Computed values

BEEF-vdW predicts that NaLi3Cl3Br (Pm-3m) has a shear modulus (Hill average) of 19.18 GPa, a Young's modulus (Hill average) of 47.10 GPa, an elastic constant C11 of 52.18 GPa, an elastic constant C12 of 17.19 GPa, an elastic constant C44 of 20.39 GPa and a highest zone-centre vibration of the computed cell of 396.2 cm⁻¹.